{"compound": "Ba2YAlTe5", "space_group": "Cmc21", "method": "r2SCAN+rVV10", "b-axis hole mass mh,b [mₑ]": 0.32, "m*h,a [mₑ]": 1.4, "mh* (∥ c) [mₑ]": 1.5}